revTPSS run on PbZnSeTe [P3m1] finished: calculated lowest direct band-gap energy E_dir = 1.216 eV
r²SCAN run on intermetallic Be₈HfSc₃ [Fmmm, no. 69] finished: density of electronic states g(E) within roughly 0.4 eV on either side of the Fermi level = 0.586 states/eV per atom
r2SCAN+D3(BJ) run on C₆H₁₂N₂S₄ [P-1, no. 2] (remark: without LO-TO splitting) finished: highest-frequency Γ mode without LO–TO splitting = 3277 cm-1
r²SCAN run on Sn4PbCdSe6 [C2/m] finished: ρ = 6.463 g/cm3, average nearest-neighbour interatomic distance = 2.900 angstrom, cell length a = 7.381 angstrom, unit cell dimension b = 12.64 angstrom, c = 7.394 angstrom, angle between the a and c axes of the conventional cell = 109.2 degrees
r²SCAN run on lead tin niobium oxide (Pb₂SnNbO₆) [P4/mmm, no. 123] finished: ρ = 8.796 g/cm3, average nearest-neighbour interatomic distance = 2.193 angstrom, cell length a = 4.093 angstrom, c = 8.137 angstrom, mean distance d_avg of the 6 nearest atoms from the Nb site = 2.025 angstrom
r²SCAN run on intermetallic NaCa₂Ga₄ [Immm, no. 71], -1.5% (100) biaxial strain finished: density of electronic states g(E) within roughly 0.2 eV on either side of the Fermi level = 0.424 states/eV per atom, average in-plane stress (tensile positive) = -0.787 GPa
r2SCAN+D3(BJ) run on lead ruthenium oxide (PbRuO₃) [P2₁/m, no. 11], 2 GPa finished: harmonic mean of the directional hole effective masses = 0.561 m_e
HSE03 run on InAl5P3Sb3 [P3m1] finished: calculated energy band gap = 0.2 eV
r2SCAN-L run on intermetallic Hf₄Pd₅In [P4/mmm, no. 123] finished: density of electronic states g(E) within roughly 0.2 eV on either side of the Fermi level = 0.770 states/eV per atom
r2SCAN+D3(BJ) run on ZrOTe [P6₃mc, no. 186] finished: ρ = 6.644 g/cm3, average nearest-neighbour interatomic distance = 2.407 angstrom, cell length a = 3.640 angstrom, c = 10.23 angstrom, mean distance d_avg of the 3 nearest atoms from the O site = 2.147 angstrom
GGA-PBEsol run on Ba₃ZnAs₂O [P4/mmm, no. 123], 1 GPa (remark: doubtful: the gap is so narrow that the bands may be inverted) finished: CBM effective mass = 0.39 m_e
PBEsol+SOC run on intermetallic Ru₂Ir₉Co [P4/mmm, no. 123] (remark: doubtful) finished: net magnetic moment μ = 0.1 Bohr magnetons per atom
MACE-MPA-0 (machine-learned potential) run on intermetallic Ru₃RhPt₂ [P3m1, no. 156] finished: bulk modulus K = 276 GPa
GGA-PBEsol run on NaLiPb2Cl6 [R3] finished: E_form = -1.4 eV/atom
MACE-MPA-0 (machine-learned potential) run on potassium bismuth ruthenium oxide (K₂BiRuO₆) [Fm-3m, no. 225] finished: Voigt–Reuss–Hill shear modulus = 40.51 GPa, Hill-averaged Young's modulus = 104.2 GPa, elastic modulus C11 = 166.5 GPa, elastic modulus C12 = 38.48 GPa, elastic modulus C44 = 29.57 GPa, polycrystalline Poisson's ratio ν (Hill average) = 0.286
r²SCAN run on titanium tantalum boride (TiTa₃B₄) [Pmm2, no. 25], +2.4% uniaxial deformation along [001], cell otherwise fixed finished: density of electronic states g(E) within roughly 0.2 eV on either side of the Fermi level = 0.237 states/eV per atom, E(ε) − E(0) = 9.875 meV per atom, uniaxial normal stress (compression negative) = 11.50 GPa